First-principles data

Formula, Symmetry, System, Theory, Substitution energy E_sub [eV]
Zr₅Pb₃Te, P6₃/mcm, "Ti_Zr center (8-fold site), 1 in every 20 substituted", PET-MAD-S 1.6 (machine-learned potential), 0.74